[AM05] Pd3NiMn2Ge3 in Amm2, #38 (remark: doubtful: the cell and its end members may not have kept one structure): energy of mixing from MnPdGe and NiPdGe in the P-62m structure = 29.11 meV/atom